Calculated properties

| Formula | Theory | Shortest Cu-C distance, centre to ligand [angstrom] | r_max(Cu–C), central atom to ligand [angstrom] | Central Cu atomic charge from intrinsic atomic orbitals [e] | Bader charge of the central Cu atom [e] | Internuclear distance between the central atoms [angstrom] |
|---|---|---|---|---|---|---|
| gaseous [CuMe]2 | PBE0-D3(BJ) | 1.899 | 2.120 | 0.48 | 0.34 | 2.328 |